crystal  space group  method  remark  result
BeAuVO4  I-4  DFT (PBEsol)  doubtful  hole mass (harmonic mean over directions) 1.954 m_e
Cs2RbInF6  R-3  vdW-DF  doubtful  hole mass (harmonic mean over directions) 6.329 m_e
monoclinic NaAuSrSe2  P2/c  r2SCAN meta-GGA  -  hole mass (harmonic mean over directions) 0.672 m_e
tetragonal Al4AsSb3  P-4m2  DFT-LDA  -  hole mass (harmonic mean over directions) 0.191 m_e
rhombohedral Sc3InO6  R-3  DFT (PBEsol)  doubtful  hole mass (harmonic mean over directions) 2.502 m_e
tetragonal SrZrO2Te  P4mm  TASK  doubtful  hole mass (harmonic mean over directions) 0.823 m_e
monoclinic BaSrMgP2  Cm  DFT (PBEsol)  -  hole mass (harmonic mean over directions) 0.504 m_e; shear modulus (Hill average) 26.59 GPa; Young's modulus (Hill average) 66.37 GPa; highest zone-centre vibration of the computed cell 313.7 cm⁻¹; energy of mixing from Ba2MgP2 and Sr2MgP2 in the Cmc21 structure 8.546 meV/atom; Poisson's ratio (Hill average) 0.248
orthorhombic BaMg2S3  Immm  DFT (PBEsol)  -  hole mass (harmonic mean over directions) 0.487 m_e; shear modulus (Hill average) 32.52 GPa; Young's modulus (Hill average) 82.33 GPa; Poisson's ratio (Hill average) 0.266; longitudinal speed of sound in a polycrystal 5.423 km/s
orthorhombic Cs2Pd2CoS4  Fmmm  r2SCAN meta-GGA  -  hole mass (harmonic mean over directions) 2.865 m_e; largest spin moment on one atom 1.092 μB
Ca2MgF6  I4/mmm  rSCAN  -  hole mass (harmonic mean over directions) 2.762 m_e
HfSn2S4Se2  Cm  HSE06+D3(BJ)  -  hole mass (harmonic mean over directions) 0.454 m_e; energy of mixing from Sn3S4Se2 and Hf3S4Se2 in the Cm structure 46.17 meV/atom
Ba2CdSe2F2  P-4m2  DFT (PBEsol)  -  hole mass (harmonic mean over directions) 0.764 m_e; shear modulus (Hill average) 24.81 GPa; Young's modulus (Hill average) 63.81 GPa; elastic constant C11 93.50 GPa; elastic constant C12 25.23 GPa
trigonal LiInTe2  P3m1  r2SCAN meta-GGA  -  hole mass (harmonic mean over directions) 0.409 m_e
triclinic ZnInGaSe3Te  P1  WC  -  hole mass (harmonic mean over directions) 0.221 m_e
tetragonal Cd4Cl3FAt4  I-42m  r²SCAN+rVV10+SOC  doubtful: the gap is so narrow that the bands may be inverted  hole mass (harmonic mean over directions) 1.266 m_e
rhombohedral Sr2BN2Cl  R-3m  revTPSS  doubtful  hole mass (harmonic mean over directions) 3.700 m_e
Sc3InAlN5  R3m  r2SCAN meta-GGA  -  hole mass (harmonic mean over directions) 0.661 m_e
Mg4HgZnO6  C2/m  r2SCAN meta-GGA  doubtful  hole mass (harmonic mean over directions) 3.403 m_e
tetragonal Al5As4Sb  I-4  BLYP  -  hole mass (harmonic mean over directions) 0.243 m_e
monoclinic In4Al3P6Sb  Cm  PBEsol+D3(BJ)  -  hole mass (harmonic mean over directions) 0.212 m_e
monoclinic Mg2CaI6  C2/m  r²SCAN+D4  -  hole mass (harmonic mean over directions) 0.716 m_e
cubic TiRuIrAl  F-43m  r2SCAN meta-GGA  -  hole mass (harmonic mean over directions) 0.184 m_e
CdZn3Se3Te  Cm  DFT-LDA  doubtful: the gap is so narrow that the bands may be inverted  hole mass (harmonic mean over directions) 0.165 m_e
Sn5SSe3Te  R3m  N12  doubtful: the gap is so narrow that the bands may be inverted  hole mass (harmonic mean over directions) 0.184 m_e
triclinic RbCdBiBr3Cl3  P1  r2SCAN meta-GGA  doubtful  hole mass (harmonic mean over directions) 3.743 m_e
monoclinic BaNb2O6  C2/m  rev-vdW-DF2  doubtful  hole mass (harmonic mean over directions) 1.365 m_e
tetragonal Mg2AgInTe4  I-42m  DFT (PBEsol)  -  hole mass (harmonic mean over directions) 0.258 m_e; shear modulus (Hill average) 12.56 GPa; Young's modulus (Hill average) 34.07 GPa; elastic constant C11 50.35 GPa; elastic constant C12 35.37 GPa
monoclinic Y4GaN5  C2/m  DFT (PBEsol)  -  hole mass (harmonic mean over directions) 0.453 m_e
tetragonal RbKCa2As2  P4mm  rSCAN  -  hole mass (harmonic mean over directions) 1.157 m_e
rhombohedral ScAlPAs  R3m  r2SCAN meta-GGA  -  hole mass (harmonic mean over directions) 0.409 m_e
monoclinic Tl2SrPb2Se4  C2/m  TASK  -  hole mass (harmonic mean over directions) 1.352 m_e
rhombohedral CdYAsSe  R3m  DFT-LDA  -  hole mass (harmonic mean over directions) 1.341 m_e